Simulation summary

Crystal & Case & Functional & Remark & Result \\
\hline
MgO (100) surface, no adsorbates & ligand transfer O* + BF3 → O-BF2* + F*, which hands F to a top Mg atom (originally bonded to 5 O), 1.41 nm² supercell & r2SCAN+rVV10 & the saddle may be that of another motion & ΔE_ZPE for the barrier measured from the adsorbed state -0.03 eV; ΔZPE‡ (separated reactants → TS) 0.02 eV \\
clean (11-20) surface of 4H-SiC & etch step CCl4(g) → CCl3 (on 1 Si) + Cl (on 1 Si), where the CCl3 is held only through its Cl, with no bond from its C to the surface (CCl4 breaking its C-Cl bond), 1.07 nm² supercell & r2SCAN+rVV10 & - & ΔE_ZPE for the barrier measured from the adsorbed state -0.02 eV; ΔZPE‡ (separated reactants → TS) -0.01 eV; zero-point energy correction to the pre-reaction adsorption energy 0.01 eV \\
bare anatase TiO2(001) & etch step CF3I(g) → CF3 (on 1 O and 1 Ti) + I (on 1 Ti), with the surface's Ti-O parted (CF3I breaking its C-I bond), 1.28 nm² cell & r2SCAN+rVV10 & the surface is metastable, as it has a lower form & ΔE_ZPE for the barrier measured from the adsorbed state -0.02 eV; ΔZPE‡ (separated reactants → TS) 0.00 eV; zero-point energy correction to the pre-reaction adsorption energy 0.02 eV; zero-point correction to ΔEr, infinitely separated reactants to product 0.07 eV \\
α-Al2O3(0001) hydroxylated to 15.3 bridging OH/nm² & reaction O-H* + ZrI4 → O-ZrI3* + HI (first ligand exchange), cell area 1.37 nm² & r2SCAN+rVV10 & - & ZPE contribution to Ea (from the adsorbed state) -0.20 eV; zero-point vibrational energy (ZPVE) correction to the transition state energy with respect to the isolated reactants -0.18 eV; ZPE correction to E_ads (before reaction) 0.02 eV; change in zero-point energy from isolated reactants to isolated products -0.17 eV \\
α-cristobalite SiO2(101) slab with 4.9 single Si–OH groups per square nanometer of surface & reaction O-H* + AlH3(NEtMe2) → O-AlH2(NEtMe2)* + H2 (first ligand exchange), cell area 1.63 nm² & r2SCAN+rVV10 & - & ZPE contribution to Ea (from the adsorbed state) -0.02 eV; zero-point vibrational energy (ZPVE) correction to the transition state energy with respect to the isolated reactants 0.00 eV; ZPE correction to E_ads (before reaction) 0.02 eV; change in zero-point energy from isolated reactants to isolated products -0.17 eV \\
clean Ge(001)-2x1 & reaction SiH3CH3(g) → SiH3* + CH3* (dissociative adsorption; the two halves go to neighbouring atoms of two dimers in one row) at whichever two nearby dimer atoms give the lowest path (bare Ge and bare Ge), 2.56 nm² supercell & r2SCAN+rVV10 & - & ZPE(TS) − ZPE(adsorbed state) -0.02 eV; difference in zero-point energy between the transition state and the separated reactants 0.00 eV; ΔZPE_ads before reaction 0.02 eV; change in the product's energy relative to the separated reactants on including ZPE 0.02 eV \\
Si(100)-(2×1):Cl with one Cl on each dimer atom & etch step (*O)2(*SiCl)SiCl + Cl(g) → (*O)(*SiCl)SiCl2 + *O• (Cl• breaking the Si-O back bond, from the Si side; O inserted in two of its back bonds), 1.18 nm² supercell & r2SCAN+rVV10 & its electronic state is in doubt; other bonds change too; the saddle covers only a later part of the step & ΔZPE‡ (relative to the start of the reaction path) -0.02 eV \\
(10-10) surface of GaN with one NH2 group on each outermost gallium atom and one hydrogen atom on each outermost nitrogen atom & reaction N-GaMe2* + NH3 + NH3 → N-GaMe(NH2)* + CH4 + NH3 (co-reactant's ligand exchange; following N-H* + GaMe3 → N-GaMe2* + CH4; the grafted Ga is bonded to one N and one NH2 of the surface), cell area 0.99 nm² & r2SCAN+rVV10 & - & ZPE contribution to Ea (from the adsorbed state) -0.10 eV; zero-point vibrational energy (ZPVE) correction to the transition state energy with respect to the isolated reactants 0.05 eV; zero-point correction to the co-adsorption energy of both molecules before reaction 0.15 eV; change in zero-point energy from isolated reactants to isolated products -0.01 eV \\
β-Si3N4(0001) with respective OH and NH surface densities of 6.0 and 6.0 nm⁻² & reaction O-H* + AlMe3 → O-AlMe2* + CH4 (first ligand exchange), cell area 1.50 nm² & r2SCAN+rVV10 & - & ZPE contribution to Ea (from the adsorbed state) -0.08 eV; zero-point vibrational energy (ZPVE) correction to the transition state energy with respect to the isolated reactants -0.03 eV; ZPE correction to E_ads (before reaction) 0.05 eV; change in zero-point energy from isolated reactants to isolated products 0.02 eV \\
bare RuO2(110) facet & reaction NH3 → NH2* + H* (dissociative adsorption), 1.18 nm² supercell & r2SCAN+rVV10 & r2SCAN+rVV10's magnetism here may be an artefact & ZPE(TS) − ZPE(adsorbed state) -0.15 eV; difference in zero-point energy between the transition state and the separated reactants 0.00 eV; ΔZPE_ads before reaction 0.15 eV; change in the product's energy relative to the separated reactants on including ZPE 0.08 eV \\
amorphous Si2N2O terminated with 1.7 NH2, 3.4 OH and 3.4 NH groups per nm² & etch step (*NH)(*O)SiF2 + HCl(g) → (*NH)SiClF2 + *OH (HCl breaking the Si-O back bond; once the site has reacted with 1 HF), Si site (starting bonds F 1.58, F 1.60, O 1.62, N 1.68 Å) whose 1.62 Å bond is broken, cell area 1.18 nm² & r2SCAN+rVV10 & a proton is already shared or passed in the adsorbed state; one patch of a glass that a learned potential made; one site of one small amorphous model; the saddle covers only a later part of the step; the surface is metastable, as it has a lower form & zero-point vibrational energy (ZPVE) correction to the barrier height from the adsorbed state -0.14 eV \\
bare NiO(100) & etch step SF4(g) → F (on 1 Ni) + SF3 (on 2 Ni and 1 O), with the surface's Ni-O parted (SF4 breaking its S-F bond), 1.38 nm² cell & r2SCAN+rVV10 & no Hubbard U; the path starts from an adduct; the saddle covers only a later part of the step & ΔE_ZPE for the barrier measured from the adsorbed state 0.00 eV \\
otherwise uncovered (110) GaAs at a lateral lattice strain of +3.0% & reaction CH3* + H* → CH4(g) (recombinative desorption) at two bonded surface atoms (Ga-CH3 and As-H), 1.44 nm² supercell & r2SCAN+rVV10 & - & ΔE_ZPE of activation -0.07 eV; difference in zero-point energy between the separated products and the reactant state (products minus reactant) 0.03 eV \\
unpassivated Ti(0001) surface & reaction N2H4 → NHNH2* + H* (dissociative adsorption), 1.19 nm² supercell & r2SCAN+rVV10 & may bind too weakly, as it quenches the slab's magnetism in r2SCAN+rVV10; r2SCAN+rVV10's magnetism here may be an artefact & ZPE(TS) − ZPE(adsorbed state) -0.17 eV; ΔZPE_ads before reaction 0.06 eV \\
bare cubic TaN(100), distorted & reaction BH3 → BH2* + H* (dissociative adsorption), 1.54 nm² supercell & r2SCAN+rVV10 & its electronic state is in doubt; the ideal slab's distortion is peculiar to this cell & ZPE(TS) − ZPE(adsorbed state) -0.10 eV; difference in zero-point energy between the transition state and the separated reactants 0.06 eV; ΔZPE_ads before reaction 0.17 eV \\
pristine β-Mo2N(001) & etch step *Mo + *NH2 + HF(g) → *Mo-F + NH3(g) (HF turning NH2 into NH3; once the site has reacted with 2 HF), 1.44 nm² supercell & r2SCAN+rVV10 & r2SCAN+rVV10's magnetism here may be an artefact; the surface is metastable, as it has a lower form & ΔE_ZPE for the barrier measured from the adsorbed state -0.03 eV; ΔZPE‡ (separated reactants → TS) 0.02 eV; zero-point energy correction to the pre-reaction adsorption energy 0.05 eV \\